DFT results

Within scalar-relativistic r2SCAN, the Kr–Os pair (neutral atoms, isolated) (most stable electronic state found within the spin-unrestricted approach) is found to have a ⟨S²⟩ value at R = 2.4 Å of 6.01, a ⟨S²⟩ value at R = 2.6 Å of 6.01, a ⟨S²⟩ value at R = 2.8 Å of 6.01, a ⟨S²⟩ value at R = 3 Å of 6.01 and a ⟨S²⟩ value at R = 3.25 Å of 6.02.
A surface Al atom (bonded to 3 O and F, and to Cl of the adsorbate; 1.4 Å below the adsorbate-free surface's top heavy atom) beside intact adsorbed BCl3 on a-Al2O3 (7.2 F/nm²) (adsorbate coverage of 0.90 per nm²) was studied in r2SCAN on r2SCAN+rVV10 geometries (remark: one small patch, and a learned potential made the glass; the surface is metastable, as it has a lower form; partly dissociated, with a bond stretched by over 18%; at best metastable, as a reacted form is lower; a bond of the surface opens), where its Bader charge on Al in the ground state equals 2.50 e and its final-state partial charge on Al from Bader analysis, including the charge of the core hole equals 2.90 e.
Within LAK on r2SCAN geometries, an O atom (bonded to 1 In, 1 Ga and 1 Zn; 2.59 Å from the defect) at an O vacancy (charge 0; the missing O was bonded to 2 Ga and 2 Zn; nearest metals Ga at 1.5 Å, Ga at 1.6 Å, Zn at 2.5 Å, Zn at 3.3 Å and Zn at 3.6 Å) in a-InGaZnO4 (low density, 5.24 g/cc) (remark: such values missed their lab check; a learned potential made the glass) is found to have a ¹⁷O quadrupole coupling constant (C_Q) of 5.03 MHz.
A N atom occupying an O lattice site paired with a missing In atom in bixbyite indium sesquioxide (charge +2, C1 symmetry, local vibrational mode: the 2nd highest of 3 found about its light atoms, an asymmetric O-N-O stretch) was studied in PBEsol at r2SCAN's lattice (remark: its lab check passed, but had no case like this; the defect has a further local mode, which wasn't calculated), where its harmonic wavenumber ν̃ equals 1201 1/cm.
Within ωB97M-V//ωB97X-D3(BJ), gaseous ZrCl2(OiPr)⁻ (singlet, anion of: dichloro(isopropoxo)zirconium) is found to have an E_el(S = 1) − E_el(S = 0) of 0.27 eV.
Within r2SCAN, an O atom (bonded to 1 Ga and 2 Zn; to 1 In, 1 Ga and 2 Zn without the defect; 2.92 Å from the defect) at an O vacancy (charge +2; the missing O was bonded to 1 In, 1 Ga and 1 Zn; nearest metals Zn at 2.4 Å, Ga at 2.7 Å, In at 2.8 Å, Zn at 3.2 Å and Zn at 3.3 Å) in amorphous In-Ga-Zn oxide (In:Ga:Zn = 5:1:6) (remark: not checked against measurements; a learned potential made the glass; without the cell's charged background, about 0.2 eV higher per unit of positive charge; with the core hole its sign may differ) is found to have an initial-state O 1s binding energy relative to the average for oxygen in the defect-free film of 0.08 eV and an initial-state O 1s core-level shift (CLS) from the same atom's binding energy in the pristine structure of -0.16 eV.
Within ωB97X-D3(BJ), gaseous PH2(OH) (name: hydroxyphosphine) is found to have a r(P-H) (center to ligand) of 1.419 Å, a P–O distance of 1.658 Å, a bond angle ∠(H–P–H) of 93 ° and a ∠H–P–O of 99 °.
Within DD-PBE0 on HSE06 geometries, a missing N atom paired with the H interstitial in h-boron nitride (P63/mmc) (at the measured lattice, charge +1, spin 1/2, about Cs symmetry, nucleus: B with 3 N at 1.44 to 1.49 Å, 2.43 Å from the atom with the most spin, mean of 2 alike) (remark: this charge is never the stable one) is found to have a ¹¹B isotropic HFCC of 6.63 MHz, a b(¹¹B) (A∥ = a + 2b) of 0.89 MHz, an e²qQ/h for ¹¹B of 3.59 MHz and a net spin within the atom's Voronoi cell of 0.006 electrons.
Within RPBE ΔSCF on r2SCAN+rVV10 geometries, a C atom (in C5H13O2Si; bonded to 2 H and 2 C) of reacted Si(nPr)(OMe)3 (split into C5H13O2Si (on Mo) and CH3O (on Mo)) on clean (110) surface of molybdenum (adsorbate coverage of 0.65 per nm²) (remark: not checked against measurements; other products may be lower) is found to have a core-level C 1s binding-energy shift (relative to C bonded to 2 H and 2 C in gaseous Si(nPr)(OMe)3, after adding the adsorbate-free surface's work function) of -1.01 eV.
Within PBE0-D3(BJ)//ωB97X-D3(BJ), vapor-phase W(CO)3(NH3) splitting into neutral W(CO)3 and NH3 fragments (remark: not checked against measurements) is found to have a BDE at 0 K of 1.62 eV.
Within optB88-vdW on rev-vdW-DF2 geometries, an ordered monolayer of the carboxylic acid C12H24O2 (R-COOH → RCOO* + H*, R = undecyl, H* on a surface anion) on bare monoclinic HfO2(001) (3.79 molecules per nm², 1 per cell) (remark: not checked against measurements; includes a rearrangement of the surface) is found to have a SAM formation energy per molecule vs the unfunctionalized surface and gas-phase precursor (negative if exothermic) of -3.72 eV.
The reaction Ge2H6(g) + H* → GeH3* + GeH4(g) (exchange with a surface group; the molecule's Ge atom gives one of its own H atoms to the leaving group, and takes the surface's) at a surface Si atom on hydrogen-terminated Si(111) surface (1.15 nm² simulation cell) was studied in r2SCAN+rVV10, where its ZPE shift of the initial-state adsorption energy (before reaction) equals 0.01 eV and its zero-point correction to ΔE_rxn, from the separated reactants to the separated products equals -0.02 eV.
Within B2GP-PLYP-D3(BJ)//ωB97X-D3(BJ), the gas-phase dissociative ionization e⁻ + Zr(MeCp)2Me(OMe) → Zr(MeCp)2(OMe) + CH3⁺ + 2 e⁻ (remark: not checked against measurements) is found to have a thermodynamic energy threshold E_thr at 0 K of 12.31 eV.
V_O defect in amorphous Ga-Zn oxide, Ga/Zn = 1/1 (N = 162 atoms, sample 4) was studied in r2SCAN + transition-state theory (remark: a learned potential made the glass; not checked against measurements; corrected for the glass's own relaxation), where its log10 D (cm²/s) at 100 °C, q = +2 equals -24.8, its log10 D (cm²/s) at 200 °C, q = +2 equals -19.9, its log10 D (cm²/s) at 300 °C, q = +2 equals -16.8 and its log10 D (cm²/s) at 400 °C, q = +2 equals -14.6.
the gas-phase reaction Sc(vinyl)3 → ScH(vinyl)2 + C2H2 was studied in transition-state theory on ωB97M-V//PBE0-D3(BJ) (remark: not checked against measurements; the saddle lies below the separated products), where its log10 of the high-pressure-limit unimolecular rate constant k∞ in s⁻¹ at 200 °C equals -4.1, its log10 of the high-pressure-limit unimolecular rate constant k∞ in s⁻¹ at 300 °C equals -0.6 and its log10 of the high-pressure-limit unimolecular rate constant k∞ in s⁻¹ at 400 °C equals 1.5.
Within r2SCAN+rVV10//rev-vdW-DF2, C2H5(ads) → CH3CH(ads) + H(ads) on Si-terminated tetragonal WSi2(112) (remark: not checked against measurements; the surface itself rearranges) is found to have a reaction energy relative to isolated adsorbed species, without coadsorbate interactions of 0.33 eV.